Calculated properties

We ran LDA on a (101)-oriented surface of ScTi2Ga4 [I4/mmm] (16.6 Å film) and found that its calculated band gap is 0.00 eV.

When NbIr3Si2 [P4/mmm] is calculated with GAM, the average DOS within approximately ±0.4 eV of the Fermi level is 0.638 states/eV per atom.